- perovskite (BaTiO3)_8 cell with 1 H inserted interstitially and Ga occupying 1 of the Ti positions, stress-free P1 cell, most stable ordering found, pseudocubic frame with a ≤ b ≤ c: DFT (PBEsol) (remark: not checked against measurements; the cell is polar, so this may be a frozen ferroelectric's response; includes local shifts around the defects) ionic contribution to the polarization based on formal charges 17.8 μC/cm2
- initially bare GaN(10-10), after adsorbing 8.1 H per nm², reaction 1/2 H2(g) → H(surface), 0.99 nm² cell: RPBE//r²SCAN+rVV10 (remark: not checked against measurements) integral reaction energy at this coverage, averaged from zero coverage -0.80 eV, interval-averaged reaction energy (coverage from 6.1/nm² to the current coverage) -0.82 eV